Simulation summary

a tetragonal P4mm PbTiO3(001) ferroelectric capacitor with Pt(001) electrodes under short-circuit boundary conditions (17 cation planes thick, ending in PbO, fcc Pt strained to fit the film, abrupt single-domain model) was studied in r2SCAN+rVV10 (remark: not checked against measurements), where its electric field across the film thickness (negative when opposing the polarisation) equals -1.2 MV/cm.